{"formula": "aqueous [Au(NH3)(H2O)3]³⁺", "case": "square planar, singlet", "xc": "B3LYP-D4/C-PCM with 12 explicit outer waters", "mean bond length from Au to ammonia [Å]": 2.019, "mean bond length from Au to water [Å]": 2.015, "number of hydrogen bonds donated to the outer waters": 8, "number of hydrogen bonds accepted from the outer waters": 2}